First-principles data

crystal & space group & functional & optical spectral weight ratio SW_DMFT/SW_band (0.5 eV cutoff) [%] & light transmittance τ$_v$ (10 nm film, DMFT) [%] & solar absorptivity of the planar metal surface from dynamical mean-field theory [%] & DMFT absorption coefficient at 633 nm [per μm] & reflectance at a wavelength of 633 nm from dynamical mean-field theory [%] & PM-phase bandgap E$_g$ in the DMFT calculation of optical spectra [eV] \\
\hline
Zr2TiN2 & C2/m & r2SCAN+DMFT at 600 K with no U on the anions & 102 & 28.5 & 45 & 60.5 & 53 & 0.0 \\